Cd2SeS in P-4m2, No. 115, neutral selenium vacancy (V_Se) (site 2 of 2), 24-atom supercell, elemental reference states | MACE-MPA-0 (machine-learned potential) | E_form: 2.51 eV
CrTiS4 in Cmmm, No. 65, neutral chromium vacancy (V_Cr), 24-atom supercell, elemental reference states | vdW-DF-C09 | E_form: 3.57 eV
Al2AsSb in P1, neutral Sb-on-Al antisite (site 4 of 6), 24-atom cell, from the pure elements | PBE | E_form: 1.80 eV
FeB-type hafnium monosilicide in Pnma, No. 62, neutral silicon vacancy (V_Si), Si-rich limit, 32-atom supercell | PBEsol | E_form: 2.84 eV
aluminum(III) oxide in R3m, No. 160, neutral aluminum vacancy (V_Al) (5-fold site), O-rich limit, 35-atom supercell | PBEsol | E_form: 3.93 eV
CuAu-ordered Ga2PAs, neutral arsenic vacancy (V_As), biaxially strained by +1% in the (001) plane, supercell of 32 atoms, pure-element chemical potentials | MACE-MPA-0+D3(BJ) (machine-learned potential) | E_form: 2.80 eV
NaCl-type caesium bromide, neutral cesium vacancy (V_Cs), Br-rich limit, 32-atom supercell | PBEsol | E_form: 1.08 eV
CdZnO2 in Pmn21, neutral Cu interstitial, 32-atom cell, from the pure elements | r²SCAN+rVV10 (remark: doubtful: it includes the strain energy of another functional's geometry) | E_form: 1.87 eV
LuPd3 in Pm-3m, No. 221, neutral lutetium vacancy (V_Lu), Pd-rich limit, 32-atom supercell | r2SCAN | E_form: 1.91 eV
W2SSe3 in P3m1, No. 156, neutral selenium antisite on the sulfur site (Se_S), 24-atom supercell, elemental reference states | LAK (remark: doubtful: it includes the strain energy of another functional's geometry) | E_form: 0.68 eV
t-zirconium(IV) oxide, neutral native oxygen interstitial (O_i), O-rich limit, 48-atom supercell | PBEsol | E_form: 1.76 eV
Hf4CN2 in Cmme, No. 67, neutral carbon antisite on the nitrogen site (C_N) (site 2 of 2), 28-atom supercell, elemental reference states | PBEsol | E_form: 1.96 eV